Within r2SCAN-D4//ωB97X-D3(BJ), dissociative ionization of gaseous ScCl₃(AsH₃) by electron impact to give ScCl₃ + AsH₃⁺ + 2 e⁻ (remark: not checked against measurements) is found to have a 0 K thermochemical limit for the reaction of 10.50 eV.
Within r2SCAN-D4//ωB97X-D3(BJ), dissociative electron ionisation of isolated AsOBr₃ to AsOBr₂⁺ + Br + 2e⁻ (cation rearranged) (remark: not checked against measurements) is found to have a 0 K thermochemical limit for the reaction of 11.38 eV.
the gas-phase DI channel e⁻ + Al(O)H → 2e⁻ + AlH⁺ + O was studied in ωB97M-V//ωB97X-D3(BJ) (remark: not checked against measurements), where its 0 K thermochemical limit for the reaction equals 13.29 eV.
Within PBE0-D3(BJ)//ωB97X-D3(BJ), the gas-phase dissociative electron attachment e⁻ + MoCpCl(CO)3 → MoCl(CO)3⁻ + Cp (remark: not checked against measurements) is found to have a 0 K thermochemical limit for the reaction of -0.15 eV.
the gas-phase dissociative electron attachment e⁻ + Au(CNMe) → Au + CNMe⁻ (as loosely held pieces) (CNMe: methyl isocyanide) was studied in ωB97M-V//ωB97X-D3(BJ) (remark: not checked against measurements), where its 0 K thermochemical limit for the reaction equals 1.08 eV.
the gas-phase dissociative ionization e⁻ + ZrCl3(dmp) → ZrCl2(dmp)⁺ + Cl + 2 e⁻ (dmp: 3-dimethylaminopropyl) was studied in r2SCAN-D4//ωB97X-D3(BJ) (remark: not checked against measurements), where its 0 K thermochemical limit for the reaction equals 10.50 eV.
dissociative ionization of gaseous Ru(CO)₅ by electron impact to give Ru(CO)₄ + CO⁺ + 2 e⁻ was studied in B2GP-PLYP-D3(BJ)//ωB97X-D3(BJ) (remark: not checked against measurements), where its 0 K thermochemical limit for the reaction equals 15.45 eV.
Within r2SCAN-D4//ωB97X-D3(BJ), the gas-phase dissociative electron attachment e⁻ + GeH3(NHtBu) → GeH3 + NHtBu⁻ (remark: not checked against measurements) is found to have a 0 K thermochemical limit for the reaction of 2.40 eV.
the gas-phase ion-pair formation e⁻ + SeH(NCO) → Se(NCO)⁺ + H⁻ + e⁻ was studied in PBE0-D3(BJ)//ωB97X-D3(BJ) (remark: not checked against measurements), where its 0 K thermochemical limit for the reaction equals 11.30 eV.
the gas-phase dissociative ionization e⁻ + Zr(MeCp)Me(OMe) → Zr(MeCp)(OMe) + CH3⁺ + 2 e⁻ was studied in ωB97M-V//ωB97X-D3(BJ) (remark: not checked against measurements), where its 0 K thermochemical limit for the reaction equals 12.83 eV.
Within PBE0-D3(BJ)//ωB97X-D3(BJ), the gas-phase DI channel e⁻ + WCl₅(OH) → 2e⁻ + WCl₄(OH)⁺ + Cl (remark: not checked against measurements) is found to have a 0 K thermochemical limit for the reaction of 10.47 eV.
the gas-phase dissociative ionization e⁻ + InMe2(SiH3) → InMe2⁺ + SiH3 + 2 e⁻ was studied in ωB97M-V//ωB97X-D3(BJ) (remark: not checked against measurements), where its 0 K thermochemical limit for the reaction equals 8.53 eV.
H⁻ formation from gaseous InHI by electron-induced ion-pair dissociation, leaving InI⁺ was studied in B2GP-PLYP-D3(BJ)//ωB97X-D3(BJ) (remark: not checked against measurements), where its 0 K thermochemical limit for the reaction equals 8.95 eV.
Within PBE0-D3(BJ)//ωB97X-D3(BJ), the gas-phase dissociative ionization e⁻ + MoO(NMe2) → MoO⁺ + NMe2 + 2 e⁻ (remark: not checked against measurements; a ground state's spin is unsure) is found to have a 0 K thermochemical limit for the reaction of 11.15 eV.
Within CCSD(T)//ωB97X-D3(BJ), the gas-phase dissociative electron attachment e⁻ + AlH2(NH3) → AlH(NH3) + H⁻ (remark: not checked against measurements) is found to have a 0 K thermochemical limit for the reaction of 1.78 eV.
the gas-phase dissociative electron attachment e⁻ + SnCl(NMe2)2 → SnCl(NMe2)⁻ + NMe2 was studied in PBE0-D3(BJ)//ωB97X-D3(BJ) (remark: not checked against measurements), where its 0 K thermochemical limit for the reaction equals -0.18 eV.
the process CF₃CF₂CH₃(g) + e⁻ → CH₃CF₂CF₂(g) + F⁺(g) + 2e⁻ (parent molecule: 1,1,1,2,2-pentafluoropropane) was studied in B2GP-PLYP-D3(BJ)//ωB97X-D3(BJ) (remark: this method's mean absolute error is over its lab check's limit), where its 0 K thermochemical limit for the reaction equals 22.65 eV.
the MoO₂⁻ + S dissociation channel of electron attachment to an isolated MoO₂S molecule was studied in CCSD(T)//ωB97X-D3(BJ) (remark: not checked against measurements; some of this molecule's thresholds have a large triples correction), where its 0 K thermochemical limit for the reaction equals 2.20 eV.
the gas-phase ion-pair formation e⁻ + MgCl(OSiMe3) → MgCl⁻ + OSiMe3⁺ (rearranged) + e⁻ was studied in PBE0-D3(BJ)//ωB97X-D3(BJ) (remark: not checked against measurements), where its 0 K thermochemical limit for the reaction equals 9.19 eV.
Within B2GP-PLYP-D3(BJ)//ωB97X-D3(BJ), the electron-induced ion-pair dissociation of gaseous SnH₂(CO) into CO⁺ and SnH₂⁻ (remark: not checked against measurements) is found to have a 0 K thermochemical limit for the reaction of 13.36 eV.
dissociative electron ionisation of isolated MoH₂F₄ to MoHF₄⁺ + H + 2e⁻ (cation rearranged) was studied in PBE0-D3(BJ)//ωB97X-D3(BJ) (remark: not checked against measurements; lacks the spin-orbit correction), where its 0 K thermochemical limit for the reaction equals 10.79 eV.
Within r2SCAN-D4//ωB97X-D3(BJ), the gas-phase DI channel e⁻ + AlHI₂ → 2e⁻ + AlHI⁺ + I (remark: not checked against measurements) is found to have a 0 K thermochemical limit for the reaction of 10.67 eV.
the gas-phase dissociative ionization e⁻ + SiH2(NMe2)2 → SiH2(NMe2) + NMe2⁺ + 2 e⁻ was studied in r2SCAN-D4//ωB97X-D3(BJ) (remark: not checked against measurements; a ground state's spin is unsure; the ion is taken intact, though it has a lower isomer), where its 0 K thermochemical limit for the reaction equals 12.19 eV.
the gas-phase dipolar dissociation e⁻ + Cd(OH) → Cd⁺ + OH⁻ + e⁻ was studied in CCSD(T)//ωB97X-D3(BJ) (remark: not checked against measurements), where its 0 K thermochemical limit for the reaction equals 8.49 eV.
the process ZnHBr(g) + e⁻ → ZnH(g) + Br⁺(g) + 2e⁻ was studied in B2GP-PLYP-D3(BJ)//ωB97X-D3(BJ) (remark: not checked against measurements), where its 0 K thermochemical limit for the reaction equals 15.70 eV.
the SbCl₂⁺ + CF₃⁻ channel in the electron-impact ion-pair dissociation of gas-phase Sb(CF₃)Cl₂ was studied in PBE0-D3(BJ)//ωB97X-D3(BJ) (remark: not checked against measurements), where its 0 K thermochemical limit for the reaction equals 8.97 eV.
the gas-phase dissociative ionization e⁻ + CHCl2Br → CCl2Br + H⁺ + 2 e⁻ was studied in ωB97M-V//ωB97X-D3(BJ), where its 0 K thermochemical limit for the reaction equals 17.41 eV.
the gas-phase DI channel e⁻ + ZnCl(NH₂) → 2e⁻ + Zn(NH₂)⁺ + Cl was studied in PBE0-D3(BJ)//ωB97X-D3(BJ) (remark: not checked against measurements), where its 0 K thermochemical limit for the reaction equals 12.54 eV.
the gas-phase reaction of Te(NH₂) with a free electron to produce Te and the NH₂⁻ anion was studied in CCSD(T)//ωB97X-D3(BJ) (remark: not checked against measurements), where its 0 K thermochemical limit for the reaction equals 1.44 eV.
the gas-phase dissociative electron attachment e⁻ + Mo(OEt) → Mo⁻ + OEt was studied in CCSD(T)//ωB97X-D3(BJ) (remark: not checked against measurements; a structure keeps a stray imaginary mode), where its 0 K thermochemical limit for the reaction equals 2.36 eV.
the electron-induced ion-pair dissociation of gaseous Cu(CO)₃ into CO⁺ and Cu(CO)₂⁻ was studied in CCSD(T)//ωB97X-D3(BJ) (remark: not checked against measurements), where its 0 K thermochemical limit for the reaction equals 14.04 eV.
the gas-phase dissociative electron attachment e⁻ + GaMe3(OH2) → GaMe2(OH2) + CH3⁻ was studied in ωB97M-V//ωB97X-D3(BJ) (remark: not checked against measurements), where its 0 K thermochemical limit for the reaction equals 3.27 eV.